Simulation summary

formula; symmetry; system; theory; remark; calculated bandgap energy [eV]
Mg5In; Amm2; (100) surface, 9.7 Å film; hybrid DFT (HSE06); -; 0.00
CuAgCo; C2/m; -; HSEsol; -; 0.00
beta-CrRbCl3 (100); -; 18.0 Å film; HISS; not the ground state; 4.30
Mo2AsS2 (010); P2_1/m; 9.5 Å film; HISS; -; 0.00